Calculated properties

When monoclinic Ag7 Al3 La2 [P2/m] is calculated with DFT (r2SCAN), the reflectance trough wavelength is 390 nm and the reflectivity at the dip wavelength is 38 %.
We ran DFT (r2SCAN) on tetragonal Al3 Ca2 Ga4 Mg1 [P-4m2] and found that its reflectance trough wavelength is 680 nm and its reflectivity at the dip wavelength is 52 %.
We ran DFT (r2SCAN) on tetragonal ordered Hf0.5Zr0.5Pd2Zn [P4/mmm] and found that its reflectance trough wavelength is 580 nm and its reflectivity at the dip wavelength is 33 %.
When tetragonal Ir4 Mg1 Sc5 [P4/mmm] is calculated with DFT (r2SCAN), the reflectance trough wavelength is 390 nm and the reflectivity at the dip wavelength is 31 %.
When rhombohedral Ag1 Pd1 Rh2 Sc4 [R-3m] is calculated with DFT (r2SCAN), the reflectance trough wavelength is 490 nm and the reflectivity at the dip wavelength is 29 %.
When La2GaAl7 [P-4m2] is calculated with DFT (r2SCAN), the reflectance trough wavelength is 520 nm and the reflectivity at the dip wavelength is 58 %.
When SrSc2Zn9 [R-3m] is calculated with DFT (r2SCAN), the reflectance trough wavelength is 570 nm and the reflectivity at the dip wavelength is 44 %.
We ran DFT (r2SCAN) on tetragonal Au1 Ga4 Ir3 Y2 [P-4m2] and found that its reflectance trough wavelength is 560 nm and its reflectivity at the dip wavelength is 50 %.
When tetragonal Bi2 Sb1 Zr4 [I-42d] is calculated with DFT (r2SCAN), the reflectance trough wavelength is 430 nm and the reflectivity at the dip wavelength is 40 %.
We ran DFT (r2SCAN) on tetragonal Ag2 B1 Ba1 S4 [I-42m] and found that its reflectance trough wavelength is 600 nm and its reflectivity at the dip wavelength is 8 %.
We ran DFT (r2SCAN) on hexagonal Al1 Sc2 [P6_3/mmc] and found that its reflectance trough wavelength is 460 nm and its reflectivity at the dip wavelength is 41 %.
We ran DFT (r2SCAN) on tetragonal Ag1 Pt2 W1 [P4/mmm] and found that its reflectance trough wavelength is 490 nm and its reflectivity at the dip wavelength is 54 %.
We ran DFT (r2SCAN) on tetragonal Ga1 Si2 Y2 [P4/mbm] and found that its reflectance trough wavelength is 450 nm and its reflectivity at the dip wavelength is 51 %.
We ran DFT (r2SCAN) on trigonal ordered Ba0.5Ca0.5AuZn [P-3m1] and found that its reflectance trough wavelength is 690 nm and its reflectivity at the dip wavelength is 56 %.
We ran DFT (r2SCAN) on orthorhombic B1 Bi2 O5 [Cmc2_1] and found that its reflectance trough wavelength is 610 nm and its reflectivity at the dip wavelength is 10 %.
When monoclinic Cu1 Te2 Y3 [C2/m] is calculated with r²SCAN+rVV10, the reflectance trough wavelength is 560 nm and the reflectivity at the dip wavelength is 25 %.
When hexagonal Ni3 Ti1 [P6_3/mmc] is calculated with DFT (r2SCAN), the reflectance trough wavelength is 670 nm and the reflectivity at the dip wavelength is 62 %.
We ran DFT (r2SCAN) on monoclinic Al2 Ba3 In2 [C2/m] and found that its reflectance trough wavelength is 550 nm and its reflectivity at the dip wavelength is 42 %.
We ran r²SCAN+rVV10 on CaLa2Te3 [P-3m1] and found that its reflectance trough wavelength is 520 nm and its reflectivity at the dip wavelength is 14 %.
When rhombohedral Ge3 La8 P1 Te4 [R-3m] is calculated with r²SCAN+rVV10, the reflectance trough wavelength is 620 nm and the reflectivity at the dip wavelength is 29 %.
When trigonal Cm2SiI2 [P-3m1] is calculated with r²SCAN+rVV10, the reflectance trough wavelength is 460 nm and the reflectivity at the dip wavelength is 20 %.
When rhombohedral Al3 Mg2 Pd1 [R-3m] is calculated with DFT (r2SCAN), the reflectance trough wavelength is 540 nm and the reflectivity at the dip wavelength is 65 %.
We ran DFT (r2SCAN) on Ru2ZnSi [Cmcm] and found that its reflectance trough wavelength is 620 nm and its reflectivity at the dip wavelength is 32 %.
When Y2Pt4ZnSn3 [P-4m2] is calculated with DFT (r2SCAN), the reflectance trough wavelength is 450 nm and the reflectivity at the dip wavelength is 38 %.